PBEsol ΔSCF on r2SCAN+rVV10 geometries predicts that a P atom (in C4H10O3P; bonded to 3 O and C) of reacted BuPO3H2 (split into C4H10O3P (on Zr) and H (on O)) on hydroxylated monoclinic ZrO2(-111), with 4.5 bridging OH per nm² (coverage 0.75 per nm²) (remark: not checked against measurements; other products may be lower) has a core-level P 2p3/2 binding-energy shift (relative to P bonded to 3 O and C in gaseous BuPO3H2) of -1.47 eV.